Simulation summary

crystal, method, interfacial work of separation [J/m2], d_min (film–substrate) [angstrom], work function of the film minus that of the substrate [eV]
"Fddd TiSi2(010) on P6222 NbSi2(0001), fit 2", r2SCAN+rVV10, 4.31, 2.35, 0.282